According to PBEsol on r2SCAN geometries, Li on Ni's site in amorphous Ni60Nb40 (mean over sites) (remark: not checked against measurements; a learned potential made the glass; only 2 sites gave a value) has a substitution energy (against bulk Li and bulk Ni) of 1.19 eV.
According to DFT-r2SCAN, the Be_Al–Ga_Al pair in w-AlN (charge -1) (remark: such values missed their lab check) has an initial-state N 1s binding-energy shift from the perfect crystal (one atom 1.1 Å from the defect's centre) of -0.66 eV, an initial-state N 1s binding-energy shift from the perfect crystal (one atom 2.1 Å from the defect's centre) of -0.43 eV, an initial-state N 1s binding-energy shift from the perfect crystal (mean over 2 atoms 2.4 Å from the defect's centre) of -0.91 eV, an initial-state N 1s binding-energy shift from the perfect crystal (mean over 2 atoms 3.1 Å from the defect's centre) of -0.26 eV and an initial-state N 1s binding-energy shift from the perfect crystal (one atom 3.2 Å from the defect's centre) of -0.95 eV.
At the r2SCAN+rVV10 level, the band of the torsion of OH bonded to Si (2 modes per cell) at the reacting site before the step O-HfCl3* + glycol → O-HfCl2(OCH2CH2OH)* + HCl (earlier: HfCl4 binds at O-H and loses Cl as HCl) on (101)-oriented alpha-cristobalite SiO2 with 4.9 Q3 Si-OH surface sites per nm² (1.6 nm² cell) (remark: not checked against measurements; less sure, as it couples to atoms that were held) shows an infrared intensity (per cell, field normal to the surface) of 20 km/mol.
At the PBEsol on r2SCAN+rVV10 geometries level, Li replacing Al at the 180° (10-10) DW in wurtzite-phase AlN (the zigzag inversion boundary IDB*, charge -2, one defect per 185 Å² of wall) (remark: not checked against measurements; uncorrected for its images' field, which can attract the wall) shows a binding energy to the wall (positive if they attract) of 0.260 eV and a size of its energy difference between the two domains of 0.000 eV.
According to DFT-r2SCAN, an O atom (neighbours Ga at 1.83 Å (which has 4 O), Ga at 1.90 Å (4 O), Zn at 2.00 Å (4 O); 2.4 Å from the defect) at an O vacancy (charge +2; the missing O was bonded to 2 Ga and 1 Zn; nearest metals Ga at 2.3 Å, Zn at 2.4 Å, Ga at 2.6 Å, Ga at 3.5 Å and Ga at 3.6 Å) in amorphous 1:4:1 indium-gallium-zinc oxide (remark: such values missed their lab check; a learned potential made the glass) has a quadrupole coupling C_Q of ¹⁷O of 5.08 MHz and a field-gradient asymmetry η of 0.75.
At the optB88-vdW//rev-vdW-DF2 level, Si3H8* → SiH3SiH2* + SiH3* on acac-precovered (1.9 nm⁻²) Ni/Si-terminated NiSi(111) (1.54 nm² cell, acac: acetylacetonate) (remark: the same calculation in rev-vdW-DF2 missed its lab check on clean surfaces' barriers; the surface itself rearranges; only an estimate, as no saddle converged; the clean surface's cell may differ in width) shows an energy of the transition state less that on the clean surface, both relative to the gas of 0.24 eV.
At the rev-vdW-DF2 level, the reaction Si2H6* → 2 SiH3* on Si-terminated C54-TiSi2(111) precovered with 3.9 (Cp) per nm² (1.82 nm² cell) (remark: the layer has a lower arrangement that the search missed) shows a Si-Si distance in the transition state (breaking bond) of 2.76 Å, a magnitude of the transition state's imaginary frequency (rigid slab) of 147 cm-1, a net Bader charge on the adsorbate in the transition state of -0.53 e and a zero-point correction to the forward barrier of -0.05 eV.
At the DFT-r2SCAN level, polar orthorhombic (Pca21) HfO2 with Gd on 6.25% of the cation sites and compensating vacancies on 1.56% of the O sites ((001) film at -2% biaxial strain, one quasi-random Hf30Gd2O63 cell, uniform polarization reversal through the tetragonal structure) (remark: the same calculation in r2SCAN+rVV10 missed its lab check; real films switch at far lower fields) shows an intrinsic coercive field from the path's steepest slope (forward) of 16.3 MV/cm and an intrinsic coercive field from the path's steepest slope (backward) of 10.1 MV/cm.